First-principles data

triclinic RhBi<sub>2</sub>, r2SCAN-relaxed structure, a < b < c; r²SCAN + Boltzmann transport with a constant mean free path (remark: not checked against measurements; without dispersion, so weakly bound layers or chains may lie too far apart); orbital magnetoresistance with the field perpendicular to the current (three-axis average, field × mean free path = 100 T nm) 6.0 %; orbital magnetoresistance with the field perpendicular to the current (three-axis average, field × mean free path = 1000 T nm) 140 %; orbital magnetoresistance with field parallel to current (average of three axes, B times mean free path = 100 T nm) 2.8 %; orbital magnetoresistance with field parallel to current (average of three axes, B times mean free path = 1000 T nm) 42 %
Ni<sub>2</sub>Ta<sub>9</sub>S<sub>6</sub> (space group P-62m), r2SCAN lattice parameters and atomic positions; r²SCAN + Boltzmann transport with a constant mean free path (remark: not checked against measurements); orbital magnetoresistance with the field perpendicular to the current (three-axis average, field × mean free path = 100 T nm) 3.1 %; orbital magnetoresistance with the field perpendicular to the current (three-axis average, field × mean free path = 1000 T nm) 66 %; orbital magnetoresistance with field parallel to current (average of three axes, B times mean free path = 100 T nm) 1.2 %; orbital magnetoresistance with field parallel to current (average of three axes, B times mean free path = 1000 T nm) 16 %
C15 ZrMo2 (space group Fd-3m), r2SCAN structure; r²SCAN + Boltzmann transport with a constant mean free path (remark: not checked against measurements); orbital magnetoresistance with the field perpendicular to the current (three-axis average, field × mean free path = 100 T nm) 0.51 %; orbital magnetoresistance with the field perpendicular to the current (three-axis average, field × mean free path = 1000 T nm) 23 %; orbital magnetoresistance with field parallel to current (average of three axes, B times mean free path = 100 T nm) 0.13 %; orbital magnetoresistance with field parallel to current (average of three axes, B times mean free path = 1000 T nm) 4.6 %
full-Heusler LuNi<sub>2</sub>Sn, r2SCAN lattice parameters and atomic positions; r²SCAN + Boltzmann transport with a constant mean free path (remark: not checked against measurements); orbital magnetoresistance with the field perpendicular to the current (three-axis average, field × mean free path = 100 T nm) 1.6 %; orbital magnetoresistance with the field perpendicular to the current (three-axis average, field × mean free path = 1000 T nm) 38 %; orbital magnetoresistance with field parallel to current (average of three axes, B times mean free path = 100 T nm) 0.92 %; orbital magnetoresistance with field parallel to current (average of three axes, B times mean free path = 1000 T nm) 17 %
Ni3N (space group P6322), r2SCAN structure; LAK + Boltzmann transport with a constant mean free path (remark: not checked against measurements); orbital magnetoresistance with the field perpendicular to the current (three-axis average, field × mean free path = 100 T nm) 0.82 %; orbital magnetoresistance with the field perpendicular to the current (three-axis average, field × mean free path = 1000 T nm) 24 %; orbital magnetoresistance with field parallel to current (average of three axes, B times mean free path = 100 T nm) 0.31 %; orbital magnetoresistance with field parallel to current (average of three axes, B times mean free path = 1000 T nm) 8.0 %
AlB2-type LuB2 (space group P6/mmm), r2SCAN structure; HSE06 + Boltzmann transport with a constant mean free path (remark: not checked against measurements); orbital magnetoresistance with the field perpendicular to the current (three-axis average, field × mean free path = 100 T nm) 0.30 %; orbital magnetoresistance with the field perpendicular to the current (three-axis average, field × mean free path = 1000 T nm) 16 %; orbital magnetoresistance with field parallel to current (average of three axes, B times mean free path = 100 T nm) 0.090 %; orbital magnetoresistance with field parallel to current (average of three axes, B times mean free path = 1000 T nm) 6.1 %
CaZn2Al2 (space group I4/mmm), r2SCAN structure; HSE06 + Boltzmann transport with a constant mean free path (remark: not checked against measurements); orbital magnetoresistance with the field perpendicular to the current (three-axis average, field × mean free path = 100 T nm) 1.3 %; orbital magnetoresistance with the field perpendicular to the current (three-axis average, field × mean free path = 1000 T nm) 33 %; orbital magnetoresistance with field parallel to current (average of three axes, B times mean free path = 100 T nm) 0.68 %; orbital magnetoresistance with field parallel to current (average of three axes, B times mean free path = 1000 T nm) 13 %
Rh<sub>2</sub>Ga<sub>9</sub> (space group P2<sub>1</sub>/c), r2SCAN-optimized geometry with lattice parameters b < a < c; r²SCAN + Boltzmann transport with a constant mean free path (remark: not checked against measurements); orbital magnetoresistance with the field perpendicular to the current (three-axis average, field × mean free path = 100 T nm) 3.5 %; orbital magnetoresistance with the field perpendicular to the current (three-axis average, field × mean free path = 1000 T nm) 65 %; orbital magnetoresistance with field parallel to current (average of three axes, B times mean free path = 100 T nm) 1.7 %; orbital magnetoresistance with field parallel to current (average of three axes, B times mean free path = 1000 T nm) 27 %
Na (space group Im-3m), r2SCAN structure; PBEsol + Boltzmann transport with a constant mean free path (remark: not checked against measurements); orbital magnetoresistance with the field perpendicular to the current (three-axis average, field × mean free path = 100 T nm) 0.00 %; orbital magnetoresistance with the field perpendicular to the current (three-axis average, field × mean free path = 1000 T nm) 0.00 %; orbital magnetoresistance with field parallel to current (average of three axes, B times mean free path = 100 T nm) 0.00 %; orbital magnetoresistance with field parallel to current (average of three axes, B times mean free path = 1000 T nm) 0.00 %
Rh5Si3 (space group Pbam), r2SCAN structure, axes c < a < b; r²SCAN + Boltzmann transport with a constant mean free path (remark: not checked against measurements); orbital magnetoresistance with the field perpendicular to the current (three-axis average, field × mean free path = 100 T nm) 2.8 %; orbital magnetoresistance with the field perpendicular to the current (three-axis average, field × mean free path = 1000 T nm) 60 %; orbital magnetoresistance with field parallel to current (average of three axes, B times mean free path = 100 T nm) 1.2 %; orbital magnetoresistance with field parallel to current (average of three axes, B times mean free path = 1000 T nm) 25 %
LaPd<sub>2</sub>Sb<sub>2</sub> (space group P4/nmm), r2SCAN lattice parameters and atomic positions; HSE06 + Boltzmann transport with a constant mean free path (remark: not checked against measurements); orbital magnetoresistance with the field perpendicular to the current (three-axis average, field × mean free path = 100 T nm) 4.3 %; orbital magnetoresistance with the field perpendicular to the current (three-axis average, field × mean free path = 1000 T nm) 90 %; orbital magnetoresistance with field parallel to current (average of three axes, B times mean free path = 100 T nm) 1.5 %; orbital magnetoresistance with field parallel to current (average of three axes, B times mean free path = 1000 T nm) 19 %
Rh5Ge3 (space group Pbam), r2SCAN structure, axes c < a < b; r²SCAN + Boltzmann transport with a constant mean free path (remark: not checked against measurements); orbital magnetoresistance with the field perpendicular to the current (three-axis average, field × mean free path = 100 T nm) 2.8 %; orbital magnetoresistance with the field perpendicular to the current (three-axis average, field × mean free path = 1000 T nm) 59 %; orbital magnetoresistance with field parallel to current (average of three axes, B times mean free path = 100 T nm) 1.2 %; orbital magnetoresistance with field parallel to current (average of three axes, B times mean free path = 1000 T nm) 23 %
Y<sub>3</sub>Au<sub>2</sub> (space group P4/mbm), r2SCAN lattice parameters and atomic positions; r²SCAN + SOC + Boltzmann transport with a constant mean free path (remark: not checked against measurements); orbital magnetoresistance with the field perpendicular to the current (three-axis average, field × mean free path = 100 T nm) 3.3 %; orbital magnetoresistance with the field perpendicular to the current (three-axis average, field × mean free path = 1000 T nm) 110 %; orbital magnetoresistance with field parallel to current (average of three axes, B times mean free path = 100 T nm) 1.3 %; orbital magnetoresistance with field parallel to current (average of three axes, B times mean free path = 1000 T nm) 26 %
RhB (space group P6<sub>3</sub>/mmc), r2SCAN lattice parameters and atomic positions; r²SCAN + Boltzmann transport with a constant mean free path (remark: not checked against measurements); orbital magnetoresistance with the field perpendicular to the current (three-axis average, field × mean free path = 100 T nm) 0.42 %; orbital magnetoresistance with the field perpendicular to the current (three-axis average, field × mean free path = 1000 T nm) 28 %; orbital magnetoresistance with field parallel to current (average of three axes, B times mean free path = 100 T nm) 0.18 %; orbital magnetoresistance with field parallel to current (average of three axes, B times mean free path = 1000 T nm) 11 %
YNi4B (space group P6/mmm), r2SCAN structure; r²SCAN + SOC + Boltzmann transport with a constant mean free path (remark: not checked against measurements); orbital magnetoresistance with the field perpendicular to the current (three-axis average, field × mean free path = 100 T nm) 2.7 %; orbital magnetoresistance with the field perpendicular to the current (three-axis average, field × mean free path = 1000 T nm) 55 %; orbital magnetoresistance with field parallel to current (average of three axes, B times mean free path = 100 T nm) 1.4 %; orbital magnetoresistance with field parallel to current (average of three axes, B times mean free path = 1000 T nm) 27 %
B2 TiRh (space group Pm-3m), r2SCAN structure; LAK + Boltzmann transport with a constant mean free path (remark: not checked against measurements; the lattice has imaginary phonons at 295 K in one or more functionals); orbital magnetoresistance with the field perpendicular to the current (three-axis average, field × mean free path = 100 T nm) 0.89 %; orbital magnetoresistance with the field perpendicular to the current (three-axis average, field × mean free path = 1000 T nm) 23 %; orbital magnetoresistance with field parallel to current (average of three axes, B times mean free path = 100 T nm) 0.35 %; orbital magnetoresistance with field parallel to current (average of three axes, B times mean free path = 1000 T nm) 9.0 %
BiPtSe (space group P2<sub>1</sub>3), r2SCAN lattice parameters and atomic positions; PBEsol + Boltzmann transport with a constant mean free path (remark: not checked against measurements); orbital magnetoresistance with the field perpendicular to the current (three-axis average, field × mean free path = 100 T nm) 1.5 %; orbital magnetoresistance with the field perpendicular to the current (three-axis average, field × mean free path = 1000 T nm) 49 %; orbital magnetoresistance with field parallel to current (average of three axes, B times mean free path = 100 T nm) 0.67 %; orbital magnetoresistance with field parallel to current (average of three axes, B times mean free path = 1000 T nm) 22 %
SrNi<sub>4</sub>Sn<sub>2</sub> (space group I4/mcm), r2SCAN lattice parameters and atomic positions; HSE06 + Boltzmann transport with a constant mean free path (remark: not checked against measurements); orbital magnetoresistance with the field perpendicular to the current (three-axis average, field × mean free path = 100 T nm) 3.6 %; orbital magnetoresistance with the field perpendicular to the current (three-axis average, field × mean free path = 1000 T nm) 58 %; orbital magnetoresistance with field parallel to current (average of three axes, B times mean free path = 100 T nm) 1.7 %; orbital magnetoresistance with field parallel to current (average of three axes, B times mean free path = 1000 T nm) 27 %
Bi<sub>9</sub>I<sub>2</sub> (space group P2<sub>1</sub>/m), r2SCAN-optimized geometry with lattice parameters b < a < c; LAK + Boltzmann transport with a constant mean free path (remark: not checked against measurements; without dispersion, so weakly bound layers or chains may lie too far apart); orbital magnetoresistance with the field perpendicular to the current (three-axis average, field × mean free path = 100 T nm) 3.8 %; orbital magnetoresistance with the field perpendicular to the current (three-axis average, field × mean free path = 1000 T nm) 99 %; orbital magnetoresistance with field parallel to current (average of three axes, B times mean free path = 100 T nm) 2.2 %; orbital magnetoresistance with field parallel to current (average of three axes, B times mean free path = 1000 T nm) 41 %
Hf<sub>2</sub>Ni<sub>3</sub>Si<sub>4</sub> (space group Cmce), DFT-r2SCAN optimised structure, a<sub>0</sub> < c<sub>0</sub> < b<sub>0</sub>; r²SCAN + SOC + Boltzmann transport with a constant mean free path (remark: not checked against measurements); orbital magnetoresistance with the field perpendicular to the current (three-axis average, field × mean free path = 100 T nm) 1.9 %; orbital magnetoresistance with the field perpendicular to the current (three-axis average, field × mean free path = 1000 T nm) 50 %; orbital magnetoresistance with field parallel to current (average of three axes, B times mean free path = 100 T nm) 0.65 %; orbital magnetoresistance with field parallel to current (average of three axes, B times mean free path = 1000 T nm) 14 %
tetragonal BaNi<sub>2</sub>P<sub>4</sub>, r2SCAN lattice parameters and atomic positions; r²SCAN + Boltzmann transport with a constant mean free path (remark: not checked against measurements); orbital magnetoresistance with the field perpendicular to the current (three-axis average, field × mean free path = 100 T nm) 2.5 %; orbital magnetoresistance with the field perpendicular to the current (three-axis average, field × mean free path = 1000 T nm) 61 %; orbital magnetoresistance with field parallel to current (average of three axes, B times mean free path = 100 T nm) 1.0 %; orbital magnetoresistance with field parallel to current (average of three axes, B times mean free path = 1000 T nm) 16 %
BaCd2 (space group Imma), r2SCAN structure, axes a < b < c; HSE06 + Boltzmann transport with a constant mean free path (remark: not checked against measurements); orbital magnetoresistance with the field perpendicular to the current (three-axis average, field × mean free path = 100 T nm) 4.7 %; orbital magnetoresistance with the field perpendicular to the current (three-axis average, field × mean free path = 1000 T nm) 89 %; orbital magnetoresistance with field parallel to current (average of three axes, B times mean free path = 100 T nm) 2.3 %; orbital magnetoresistance with field parallel to current (average of three axes, B times mean free path = 1000 T nm) 28 %
Ti<sub>2</sub>Rh (space group I4/mmm), r2SCAN lattice parameters and atomic positions; PBEsol + Boltzmann transport with a constant mean free path (remark: not checked against measurements); orbital magnetoresistance with the field perpendicular to the current (three-axis average, field × mean free path = 100 T nm) 0.45 %; orbital magnetoresistance with the field perpendicular to the current (three-axis average, field × mean free path = 1000 T nm) 20 %; orbital magnetoresistance with field parallel to current (average of three axes, B times mean free path = 100 T nm) 0.23 %; orbital magnetoresistance with field parallel to current (average of three axes, B times mean free path = 1000 T nm) 11 %
ordered Na<sub>0.5</sub>Li<sub>2.5</sub>Sn<sub>2</sub> (space group R3m), r2SCAN lattice parameters and atomic positions; r²SCAN + SOC + Boltzmann transport with a constant mean free path (remark: not checked against measurements); orbital magnetoresistance with the field perpendicular to the current (three-axis average, field × mean free path = 100 T nm) 2.4 %; orbital magnetoresistance with the field perpendicular to the current (three-axis average, field × mean free path = 1000 T nm) 57 %; orbital magnetoresistance with field parallel to current (average of three axes, B times mean free path = 100 T nm) 1.2 %; orbital magnetoresistance with field parallel to current (average of three axes, B times mean free path = 1000 T nm) 22 %
D024 HfPt<sub>3</sub>, r2SCAN lattice parameters and atomic positions; HSE06 + Boltzmann transport with a constant mean free path (remark: not checked against measurements); orbital magnetoresistance with the field perpendicular to the current (three-axis average, field × mean free path = 100 T nm) 1.4 %; orbital magnetoresistance with the field perpendicular to the current (three-axis average, field × mean free path = 1000 T nm) 71 %; orbital magnetoresistance with field parallel to current (average of three axes, B times mean free path = 100 T nm) 0.24 %; orbital magnetoresistance with field parallel to current (average of three axes, B times mean free path = 1000 T nm) 4.9 %
Na<sub>3</sub>Pt<sub>4</sub>Ge<sub>4</sub> (space group I-43m), r2SCAN lattice parameters and atomic positions; r²SCAN + Boltzmann transport with a constant mean free path (remark: not checked against measurements); orbital magnetoresistance with the field perpendicular to the current (three-axis average, field × mean free path = 100 T nm) 2.5 %; orbital magnetoresistance with the field perpendicular to the current (three-axis average, field × mean free path = 1000 T nm) 35 %; orbital magnetoresistance with field parallel to current (average of three axes, B times mean free path = 100 T nm) 1.4 %; orbital magnetoresistance with field parallel to current (average of three axes, B times mean free path = 1000 T nm) 17 %
B2 ScCu (space group Pm-3m), r2SCAN lattice parameters and atomic positions; r²SCAN + Boltzmann transport with a constant mean free path (remark: not checked against measurements); orbital magnetoresistance with the field perpendicular to the current (three-axis average, field × mean free path = 100 T nm) 0.81 %; orbital magnetoresistance with the field perpendicular to the current (three-axis average, field × mean free path = 1000 T nm) 18 %; orbital magnetoresistance with field parallel to current (average of three axes, B times mean free path = 100 T nm) 0.35 %; orbital magnetoresistance with field parallel to current (average of three axes, B times mean free path = 1000 T nm) 6.5 %
Sc<sub>3</sub>SnB (space group Pm-3m), r2SCAN lattice parameters and atomic positions; HSE06 + Boltzmann transport with a constant mean free path (remark: not checked against measurements); orbital magnetoresistance with the field perpendicular to the current (three-axis average, field × mean free path = 100 T nm) 8.4 %; orbital magnetoresistance with the field perpendicular to the current (three-axis average, field × mean free path = 1000 T nm) 190 %; orbital magnetoresistance with field parallel to current (average of three axes, B times mean free path = 100 T nm) 4.6 %; orbital magnetoresistance with field parallel to current (average of three axes, B times mean free path = 1000 T nm) 48 %
LaNiC2 (space group Amm2), r2SCAN structure, axes a < b < c; HSE06 + Boltzmann transport with a constant mean free path (remark: not checked against measurements); orbital magnetoresistance with the field perpendicular to the current (three-axis average, field × mean free path = 100 T nm) 0.49 %; orbital magnetoresistance with the field perpendicular to the current (three-axis average, field × mean free path = 1000 T nm) 27 %; orbital magnetoresistance with field parallel to current (average of three axes, B times mean free path = 100 T nm) 0.27 %; orbital magnetoresistance with field parallel to current (average of three axes, B times mean free path = 1000 T nm) 16 %
HfVP (space group Pnma), r2SCAN-optimized geometry with lattice parameters b < a < c; r²SCAN + Boltzmann transport with a constant mean free path (remark: not checked against measurements); orbital magnetoresistance with the field perpendicular to the current (three-axis average, field × mean free path = 100 T nm) 3.6 %; orbital magnetoresistance with the field perpendicular to the current (three-axis average, field × mean free path = 1000 T nm) 100 %; orbital magnetoresistance with field parallel to current (average of three axes, B times mean free path = 100 T nm) 1.4 %; orbital magnetoresistance with field parallel to current (average of three axes, B times mean free path = 1000 T nm) 28 %
Cs (space group P6<sub>3</sub>/mmc), r2SCAN lattice parameters and atomic positions; PBEsol + Boltzmann transport with a constant mean free path (remark: not checked against measurements); orbital magnetoresistance with the field perpendicular to the current (three-axis average, field × mean free path = 100 T nm) 0.30 %; orbital magnetoresistance with the field perpendicular to the current (three-axis average, field × mean free path = 1000 T nm) 6.5 %; orbital magnetoresistance with field parallel to current (average of three axes, B times mean free path = 100 T nm) 0.11 %; orbital magnetoresistance with field parallel to current (average of three axes, B times mean free path = 1000 T nm) 2.2 %
HfNiGe (space group Pnma), r2SCAN-optimized geometry with lattice parameters b < a < c; PBEsol + Boltzmann transport with a constant mean free path (remark: not checked against measurements); orbital magnetoresistance with the field perpendicular to the current (three-axis average, field × mean free path = 100 T nm) 4.1 %; orbital magnetoresistance with the field perpendicular to the current (three-axis average, field × mean free path = 1000 T nm) 110 %; orbital magnetoresistance with field parallel to current (average of three axes, B times mean free path = 100 T nm) 0.98 %; orbital magnetoresistance with field parallel to current (average of three axes, B times mean free path = 1000 T nm) 13 %